Crystal & System & Method & Remark & O 1s binding energy shift without final-state effects, relative to the O average in the defect-free film [eV] & Initial-state O 1s core-level binding energy shift relative to the same atom in the defect-free structure [eV] \\
\hline
amorphous InGaZnO4 of low density (4.75 g/cm³) & O atom (bonded to 1 In and 2 Ga; 3.34 Å from the defect) at an O vacancy (charge 0; the missing O was bonded to 1 In, 1 Ga and 2 Zn; nearest metals Zn at 2.1 Å, Ga at 2.2 Å, In at 2.3 Å, Zn at 2.4 Å and Zn at 3.0 Å) & DFT (r2SCAN) & not checked against measurements; a learned potential made the glass; with the core hole its sign may differ & 0.32 & -0.06 \\